DFT results

diamond (C), interstitial Fe, each chemical potential set to the energy per atom of the pure element / rev-vdW-DF2 with HSE06 band edges (remark: a lower state may be missing; not checked against measurements) / formation energy ΔEf with the Fermi level at the center of the bandgap 14.50 eV / stable charge state q at midgap EF 0.00 e
rhombohedral perovskite LaAlO₃, C substitutional on Al, each chemical potential set to the energy per atom of the pure element / r2SCAN with HSE06 band edges (remark: not checked against measurements) / formation energy ΔEf with the Fermi level at the center of the bandgap 8.38 eV / stable charge state q at midgap EF 1 e
rhombohedral BaTiO3 (R3m), In on Ba's site, with the pure elements as reservoirs / rev-vdW-DF2 with HSE06 band edges (remark: not checked against measurements) / formation energy ΔEf with the Fermi level at the center of the bandgap 5.13 eV / stable charge state q at midgap EF 1 e
ZrO2 (Pca21), P on Zr's site, with the pure elements as reservoirs / r2SCAN with HSE06 band edges (remark: not checked against measurements) / formation energy ΔEf with the Fermi level at the center of the bandgap 6.40 eV / stable charge state q at midgap EF 1 e
B-Nb2O5 (C2/c), interstitial P, with the pure elements as reservoirs / HSE06 (remark: a lower state may be missing; an unsure finite-size correction; not checked against measurements) / formation energy ΔEf with the Fermi level at the center of the bandgap -4.41 eV / stable charge state q at midgap EF 5 e / formation energy (charge +5, Fermi level at VBM) -14.84 eV
tetragonal PbTiO3 (P4mm), Al on Pb's site, with the pure elements as reservoirs / rev-vdW-DF2 with HSE06 band edges (remark: not checked against measurements) / formation energy ΔEf with the Fermi level at the center of the bandgap -2.32 eV / stable charge state q at midgap EF 1 e
ordered Ga₀.₁₂₅Al₀.₈₇₅N (Cm), Ge substitutional on Al, ordered alloy, Wyckoff position 4b coordinated by 4 N atoms at 1.89 Å on average, using elemental reservoirs / r2SCAN with HSE06 band edges (remark: not checked against measurements) / formation energy ΔEf with the Fermi level at the center of the bandgap 2.90 eV / stable charge state q at midgap EF 1 e
N5 Ta3 (Cmcm), Cl substitutional on N, Wyckoff position 8f, coordinated by 3 Ta at 2.01 Å on average, all Δμ = 0 / rev-vdW-DF2 with HSE06 band edges (remark: not converged with the cell's size; not checked against measurements) / formation energy ΔEf with the Fermi level at the center of the bandgap -0.29 eV / stable charge state q at midgap EF 2 e
diamond-cubic Ge (Fd-3m), Sr on Ge's site, with the pure elements as reservoirs / HSE06 (remark: an unsure finite-size correction; not checked against measurements) / formation energy ΔEf with the Fermi level at the center of the bandgap 2.33 eV / stable charge state q at midgap EF -2 e / formation energy (charge -2, Fermi level at VBM) 3.09 eV
hexagonal La₂O₃, Na substitutional on La, each chemical potential set to the energy per atom of the pure element / r2SCAN with HSE06 band edges (remark: not checked against measurements) / formation energy ΔEf with the Fermi level at the center of the bandgap 5.24 eV / stable charge state q at midgap EF -2 e
ceria (CeO₂) (Fm3̄m), P substitutional on O, each chemical potential set to the energy per atom of the pure element / HSE06 (remark: an unsure finite-size correction; not checked against measurements) / formation energy ΔEf with the Fermi level at the center of the bandgap -1.70 eV / stable charge state q at midgap EF 7 e / formation energy (charge +7, Fermi level at VBM) -14.40 eV
sinoite (Si₂ON₂), P substitutional on Si, each chemical potential set to the energy per atom of the pure element / HSE06 (remark: not checked against measurements) / formation energy ΔEf with the Fermi level at the center of the bandgap 2.93 eV / stable charge state q at midgap EF 1 e / formation energy (charge +1, Fermi level at VBM) -0.36 eV / formation energy (charge -1, Fermi level at VBM) 9.01 eV